Calculated properties

- orthorhombic Pd4GeSb(013) surface in Pnma, orthorhombic: r2SCAN vacuum work function 4.60 eV
- monoclinic CaZn2Si2(11-2) surface in C2/m, monoclinic: r2SCAN+rVV10 vacuum work function 4.14 eV
- tetragonal W5Ge3(100) surface in I4/mcm, tetragonal: r2SCAN vacuum work function 4.19 eV
- FeCoB in Fmmm, (111) surface: r2SCAN vacuum work function 4.38 eV